Calculated properties

HSE06 predicts that MgPtGa [P-6m2] (remark: doubtful: it includes the strain energy of another functional's geometry) has an energy per atom referenced to the I4mm structure of -21.95 meV/atom.